Simulation summary

With r2SCAN, we obtain for 3C-SiC (F-43m) with Bi on 3.12% of the Si sites (1.5×10²¹ cm⁻³) (periodic array of neutral dopants, at the undoped r2SCAN lattice, no spin-orbit coupling) (remark: not checked against measurements) a height of the Fermi level above the conduction band bottom for rigid-band doping of the pure crystal to the same free-electron density of 0.643 eV and an electronic density of states at EF from the undoped band structure, rigidly filled with the same number of conduction electrons of 4e+21 per eV per cm³. Calculations on rhombohedral (R3m) InGaZnO4 in which 4% of the Ga is replaced by Sn ([Sn] = 4.9×10²⁰ cm⁻³) (non-SOC calculation, crystal with distinct Ga and Zn layers, ordered array of charge-neutral dopants, undoped lattice constants from r2SCAN) with r2SCAN (remark: not checked against measurements) yield a height of the Fermi level above the conduction band bottom for rigid-band doping of the pure crystal to the same free-electron density of 0.788 eV and an electronic density of states at EF from the undoped band structure, rigidly filled with the same number of conduction electrons of 1.1e+21 per eV per cm³. With r2SCAN, we obtain for heavily arsenic-doped 3C-SiC (F-43m) with 0.926% carbon-site substitution (4.5×10²⁰ cm⁻³) (neutral dopants on a regular lattice, r2SCAN cell of the dopant-free crystal, SOC off) (remark: not checked against measurements) a Fermi level referenced to the CBM in the charged, jellium-compensated undoped cell with as many conduction electrons of 0.305 eV. Calculations on β-Ga2O3 (C2/m) with substitutional Zr_Ga at a concentration of 3.2×10²¹ cm⁻³ (8.33% of Ga sites) (ordered array of neutral impurities, 6 nearest-neighbor O, pure host's r2SCAN lattice, spin-orbit coupling neglected) with r2SCAN (remark: not checked against measurements) yield a Fermi level referenced to the CBM in the charged, jellium-compensated undoped cell with as many conduction electrons of 1.909 eV. With LAK on r²SCAN geometries, we obtain for GaN (P63mc) with Si on 2.08% of the Ga sites (9.2×10²⁰ cm⁻³) (periodic array of neutral dopants, at the undoped r2SCAN lattice, no spin-orbit coupling) (remark: not checked against measurements) a height of the Fermi level above the conduction band bottom for rigid-band doping of the pure crystal to the same free-electron density of 1.134 eV and an electronic density of states at EF from the undoped band structure, rigidly filled with the same number of conduction electrons of 1.7e+21 per eV per cm³. With HSE06 on r²SCAN geometries, we obtain for heavily antimony-doped silicon (Fd-3m, 3.12% of sites substituted, 1.5×10²¹ cm⁻³) (neutral dopants on a regular lattice, r2SCAN cell of the dopant-free crystal, SOC off) (remark: not checked against measurements) a Fermi level referenced to the CBM in the charged, jellium-compensated undoped cell with as many conduction electrons of 0.363 eV. Calculations on P-doped SiGe (F-43m, 7.3×10²⁰ cm⁻³, 3.12% of Si sites substituted) (ordered alloy, neutral dopants in a periodic supercell, undoped r2SCAN lattice parameters, without SOC) with HSE06 on r²SCAN geometries (remark: not checked against measurements) yield a Fermi level referenced to the CBM in the charged, jellium-compensated undoped cell with as many conduction electrons of 0.244 eV. Calculations on β-Ga2O3 (C2/m) with substitutional Ge_Ga at a concentration of 1.6×10²¹ cm⁻³ (4.17% of Ga sites) (ordered array of neutral impurities, 4 nearest-neighbor O, pure host's r2SCAN lattice, local symmetry Cs, spin-orbit coupling neglected) with HSE06 on r²SCAN geometries (remark: not checked against measurements; another form is close in energy, and other methods may prefer it) yield a penetration of the Fermi level into the conduction band of 1.409 eV. Calculations on P42/mnm SnO2 with [Cl_O] = 1.7×10²¹ cm⁻³ (3.12% of O sites) (periodic neutral dopants on C2v sites, pristine r2SCAN cell, no SOC) with LAK on r²SCAN geometries (remark: not checked against measurements; another form is close in energy, and other methods may prefer it) yield a height of the Fermi level above the conduction band bottom for rigid-band doping of the pure crystal to the same free-electron density of 1.537 eV and an electronic density of states at EF from the undoped band structure, rigidly filled with the same number of conduction electrons of 2.3e+21 per eV per cm³. Calculations on 4H-SiC (space group P6₃mc) with 1.56% of the C atoms replaced by P (7.6×10²⁰ cm⁻³) (periodic supercell, dopant charge state q = 0, h site next to 4 Si, undoped r2SCAN cell parameters, site point group 3m, SOC not included) with TASK on r²SCAN geometries (remark: not checked against measurements; another form is close in energy, and other methods may prefer it) yield a Fermi level referenced to the CBM in the charged, jellium-compensated undoped cell with as many conduction electrons of 0.337 eV. With HSE06 on r²SCAN geometries, we obtain for W-doped InGaZnO4 (R3m, 25% of Zn sites substituted, 3.1×10²¹ cm⁻³) (crystalline, Ga and Zn in distinct layers, ordered neutral dopants, lattice constants fixed at pristine r2SCAN values, dopant site symmetry m, SOC neglected) (remark: not checked against measurements; another form is close in energy, and other methods may prefer it) a height of the Fermi level above the conduction band bottom for rigid-band doping of the pure crystal to the same free-electron density of 2.006 eV and an electronic density of states at EF from the undoped band structure, rigidly filled with the same number of conduction electrons of 3.2e+21 per eV per cm³. Calculations on La-doped ZnO (P63mc, 6.25% of Zn sites substituted, 2.6×10²¹ cm⁻³) (neutral dopants on a regular lattice, r2SCAN cell of the dopant-free crystal, SOC off) with TASK on r²SCAN geometries (remark: not checked against measurements) yield a height of the Fermi level above the conduction band bottom for rigid-band doping of the pure crystal to the same free-electron density of 1.711 eV and an electronic density of states at EF from the undoped band structure, rigidly filled with the same number of conduction electrons of 3.2e+21 per eV per cm³. Calculations on Ge (Fd-3m) with As on 1.56% of the Ge sites (6.8×10²⁰ cm⁻³) (periodic array of neutral dopants, at the undoped r2SCAN lattice, no spin-orbit coupling, conduction band edge taken at L) with LAK on r²SCAN geometries (remark: not checked against measurements; the sampled k-points may miss some valleys) yield a Fermi level referenced to the CBM in the charged, jellium-compensated undoped cell with as many conduction electrons of 0.374 eV. Calculations on cubic SiC (3C, F-43m) with 6.25% of the carbon atoms replaced by antimony (3.0×10²¹ cm⁻³) (neutral dopants on a regular lattice, r2SCAN cell of the dopant-free crystal, SOC off) with TASK on r²SCAN geometries (remark: not checked against measurements) yield a Fermi level referenced to the CBM in the charged, jellium-compensated undoped cell with as many conduction electrons of 1.040 eV. Calculations on heavily antimony-doped germanium (Fd-3m, 3.12% of sites substituted, 1.4×10²¹ cm⁻³) (regularly spaced neutral dopants, constrained to the pristine r2SCAN cell, no SO coupling, CBM assigned to the L point) with r2SCAN (remark: not checked against measurements; the sampled k-points may miss some valleys) yield a penetration of the Fermi level into the conduction band of 0.505 eV. With r2SCAN, we obtain for In2O3 (cubic, Ia-3) with a substitutional Zr content of 9.5×10²⁰/cm³ (3.12% of In lattice sites) (ordered neutral dopants, site CN = 6 (O neighbors), undoped-host lattice (r2SCAN), site sym. 2, w/o SOC) (remark: not checked against measurements; another form is close in energy, and other methods may prefer it) a Fermi level referenced to the CBM in the charged, jellium-compensated undoped cell with as many conduction electrons of 1.212 eV. Calculations on GaAs (F-43m) with S on 1.56% of the As sites (3.4×10²⁰ cm⁻³) (periodic array of neutral dopants, at the undoped r2SCAN lattice, no spin-orbit coupling) with TASK on r²SCAN geometries (remark: not checked against measurements; the Fermi level is uncertain; the sampled k-points may miss some valleys) yield a penetration of the Fermi level into the conduction band of 0.601 eV. Calculations on InAs (F-43m) with Si on 3.7% of the In sites (6.6×10²⁰ cm⁻³) (periodic array of neutral dopants, at the undoped r2SCAN+rVV10 lattice, no spin-orbit coupling) with TASK on r²SCAN geometries (remark: not checked against measurements; the sampled k-points may miss some valleys) yield a Fermi level referenced to the CBM in the charged, jellium-compensated undoped cell with as many conduction electrons of 1.288 eV. Calculations on β-Ga2O3 (C2/m) with F on 2.78% of the O sites (1.6×10²¹ cm⁻³) (periodic array of neutral dopants, site beside 3 Ga (1 of them tetrahedral), at the undoped r2SCAN lattice, site symmetry m, no spin-orbit coupling) with LAK on r²SCAN geometries (remark: not checked against measurements; another form is close in energy, and other methods may prefer it) yield a penetration of the Fermi level into the conduction band of 1.324 eV. Calculations on Si3Ge (P-4m2) with a substitutional As concentration of 7.5×10²⁰/cm³ (2.08% of Si lattice sites) (ordered alloy, periodic array of neutral dopants, site beside 2 Si and 2 Ge, at the undoped r2SCAN lattice, site symmetry mm2, no spin-orbit coupling) with r2SCAN (remark: not checked against measurements; another form is close in energy, and other methods may prefer it; the sampled k-points may miss some valleys) yield a penetration of the Fermi level into the conduction band of 0.368 eV. With TASK on r²SCAN geometries, we obtain for Bi-doped SiGe (F-43m, 7.3×10²⁰ cm⁻³, 3.12% of Si sites substituted) (ordered alloy, neutral dopants in a periodic supercell, undoped r2SCAN lattice parameters, without SOC) (remark: not checked against measurements) a height of the Fermi level above the conduction band bottom for rigid-band doping of the pure crystal to the same free-electron density of 0.237 eV and an electronic density of states at EF from the undoped band structure, rigidly filled with the same number of conduction electrons of 4.6e+21 per eV per cm³. Calculations on ZnO (P63mc) with In on 1.39% of the Zn sites (5.9×10²⁰ cm⁻³) (periodic array of neutral dopants, at the undoped r2SCAN lattice, no spin-orbit coupling) with r2SCAN (remark: not checked against measurements) yield a height of the Fermi level above the conduction band bottom for rigid-band doping of the pure crystal to the same free-electron density of 0.869 eV and an electronic density of states at EF from the undoped band structure, rigidly filled with the same number of conduction electrons of 1.4e+21 per eV per cm³. With HSE06 on r²SCAN geometries, we obtain for F-substituted ZnO (P63mc, O-site dopant fraction 2.08%, dopant density 8.8×10²⁰ cm⁻³) (neutral dopants on a regular lattice, r2SCAN cell of the dopant-free crystal, SOC off) (remark: not checked against measurements) a height of the Fermi level above the conduction band bottom for rigid-band doping of the pure crystal to the same free-electron density of 1.011 eV and an electronic density of states at EF from the undoped band structure, rigidly filled with the same number of conduction electrons of 1.7e+21 per eV per cm³. Calculations on Ge (Fd-3m) with Sb on 1.85% of the Ge sites (8.1×10²⁰ cm⁻³) (periodic array of neutral dopants, at the undoped r2SCAN lattice, no spin-orbit coupling, conduction band edge taken at L) with HSE06 on r²SCAN geometries (remark: not checked against measurements) yield a height of the Fermi level above the conduction band bottom for rigid-band doping of the pure crystal to the same free-electron density of 0.428 eV and an electronic density of states at EF from the undoped band structure, rigidly filled with the same number of conduction electrons of 5e+21 per eV per cm³. Calculations on Si3Ge (P-4m2) with a substitutional Te concentration of 7.5×10²⁰/cm³ (6.25% of Ge lattice sites) (ordered alloy, neutral dopants in a periodic supercell, undoped r2SCAN lattice parameters, without SOC) with HSE06 on r²SCAN geometries (remark: not checked against measurements; the sampled k-points may miss some valleys) yield a Fermi level referenced to the CBM in the charged, jellium-compensated undoped cell with as many conduction electrons of 0.566 eV. With LAK on r²SCAN geometries, we obtain for H-doped InGaZnO4 (R3m, 2.78% of O sites substituted, 1.4×10²¹ cm⁻³) (crystal with Ga and Zn in separate layers, periodic array of neutral dopants, site beside 1 Ga and 3 Zn, at the undoped r2SCAN lattice, site symmetry m, no spin-orbit coupling) (remark: not checked against measurements) a Fermi level referenced to the CBM in the charged, jellium-compensated undoped cell with as many conduction electrons of 1.312 eV. With HSE06 on r²SCAN geometries, we obtain for P42/mnm SnO2 with [H_O] = 1.7×10²¹ cm⁻³ (3.12% of O sites) (neutral dopants on a regular lattice, r2SCAN cell of the dopant-free crystal, SOC off) (remark: not checked against measurements) a height of the Fermi level above the conduction band bottom for rigid-band doping of the pure crystal to the same free-electron density of 1.620 eV and an electronic density of states at EF from the undoped band structure, rigidly filled with the same number of conduction electrons of 2.1e+21 per eV per cm³. With HSE06 on r²SCAN geometries, we obtain for In2O3 (space group Ia-3) with 6.25% of the In atoms replaced by Zr (1.9×10²¹ cm⁻³) (ordered neutral dopants, site CN = 6 (O neighbors), undoped-host lattice (r2SCAN), site sym. 2, w/o SOC) (remark: not checked against measurements; another form is close in energy, and other methods may prefer it) a penetration of the Fermi level into the conduction band of 1.647 eV. With LAK on r²SCAN geometries, we obtain for Si-doped GaN (P63mc, 6.25% of Ga sites substituted, 2.7×10²¹ cm⁻³) (neutral dopants on a regular lattice, r2SCAN cell of the dopant-free crystal, SOC off) (remark: not checked against measurements) a Fermi level referenced to the CBM in the charged, jellium-compensated undoped cell with as many conduction electrons of 1.865 eV. With LAK on r²SCAN geometries, we obtain for rhombohedral (R3m) InGaZnO4 in which 6.25% of the Ga is replaced by Ti ([Ti] = 7.7×10²⁰ cm⁻³) (non-SOC calculation, crystal with distinct Ga and Zn layers, ordered array of charge-neutral dopants, undoped lattice constants from r2SCAN) (remark: not checked against measurements) a height of the Fermi level above the conduction band bottom for rigid-band doping of the pure crystal to the same free-electron density of 0.971 eV and an electronic density of states at EF from the undoped band structure, rigidly filled with the same number of conduction electrons of 1.5e+21 per eV per cm³. Calculations on 4H-SiC (P63mc) with Sb on 6.25% of the Si sites (3.0×10²¹ cm⁻³) (periodic array of neutral dopants, site beside 4 C (quasi-cubic), at the undoped r2SCAN lattice, site symmetry 3m, no spin-orbit coupling) with TASK on r²SCAN geometries (remark: not checked against measurements; another form is close in energy, and other methods may prefer it) yield a Fermi level referenced to the CBM in the charged, jellium-compensated undoped cell with as many conduction electrons of 0.613 eV. Calculations on GaAs (space group F-43m) doped with Si to 1.4×10²¹ cm⁻³ (6.25% substitution of Ga) (neutral dopants on a regular lattice, r2SCAN cell of the dopant-free crystal, SOC off) with LAK on r²SCAN geometries (remark: not checked against measurements; the sampled k-points may miss some valleys) yield a penetration of the Fermi level into the conduction band of 0.689 eV.